Simulation summary

Task: estimate the rev-vdW-DF2 result for an ordered monolayer of the phosphonic acid C12H24F3O3P (R-PO(OH)2 → RPO3H* + ½ H2, R = 12,12,12-trifluorododecyl) on bare Au(111) substrate (4.58 molecules/nm², 1 per cell) (remark: without the herringbone reconstruction).
Answer: number of gauche bonds in the tails 0 per cell, mean number of bonds to the surface 2 per molecule and mean bond length from the molecule's O to the surface's Au 2.28 Å

Task: estimate the rev-vdW-DF2 result for an ordered monolayer of the phosphonic acid C12H27O3P (R-PO(OH)2 → RPO3H* + H*, R = dodecyl, H* on a surface anion) on unmodified AlN (10$\bar{1}$0) surface (4.32 molecules/nm², 2 per cell) (remark: protons moved, so the layer isn't quite the equation's product; the molecules pull a cation off the surface, and may etch it).
Answer: number of gauche bonds in the tails 0 per cell, mean number of bonds to the surface 3 per molecule and mean bond length from the molecule's O to the surface's Al 1.84 Å

Q: What does rev-vdW-DF2 give for an ordered monolayer of the amine C10H6F17N (R-NH2 → RNH2*, R = 1H,1H,2H,2H-perfluorodecyl) on bare ZnO(10$\bar{1}$0) in the wurtzite structure (2.98 molecules/nm², 1 per cell)?
A: The number of gauche bonds in the tails is 0 per cell, the mean number of bonds to the surface is 1 per molecule and the bond length from the molecule's N to the surface's Zn is 2.07 Å.

Task: estimate the rev-vdW-DF2 result for an ordered monolayer of the phosphonic acid C10H6F17O3P (R-PO(OH)2 → RPO3H* + ½ H2, R = 1H,1H,2H,2H-perfluorodecyl) on bare Ir(111) substrate (3.14 molecules/nm², 2 per cell).
Answer: number of gauche bonds in the tails 0 per cell, mean number of bonds to the surface 2 per molecule and mean bond length from the molecule's O to the surface's Ir 2.16 Å